Calculated properties

| crystal | symmetry | system | functional | remark | formation energy E_f [eV] |
|---|---|---|---|---|---|
| C4MoTiZr2 | No. 160 | neutral antisite Mo on the Ti sublattice, supercell size: 32 atoms, reference: pure elements | HSE06 hybrid DFT | doubtful: it includes the strain energy of another functional's geometry | 1.81 |